First-principles data

r²SCAN run on 4H-SiC in P6_3mc, #186, titanium dopant on a silicon site adjacent to a native carbon interstitial, 4H polytype, charge +2, Cs symmetry, local vibrational mode: the highest of 2, mainly a stretch of C-C finished: isotope shift of the harmonic wavenumber (¹³C in place of ¹²C at the defect's C) = -31.2 cm-1, isotope shift of the harmonic wavenumber (¹³C in place of ¹²C at a C 1.27 Å from the defect's C) = -34.9 cm-1
r²SCAN run on alpha-GaN, lithium dopant on a gallium site, charge 0, Cs but nearly C3v symmetry, local vibrational mode: the 3rd highest of 5, mostly of atoms other than the defect's Li, in a phonon gap (remark: its lab check passed, but had no case like this) finished: isotope shift of the harmonic wavenumber (⁶Li in place of ⁷Li at the defect's Li) = 2.2 cm-1, isotope shift of the harmonic wavenumber (¹⁵N in place of ¹⁴N at an N 2.16 Å from the defect's Li) = -8.9 cm-1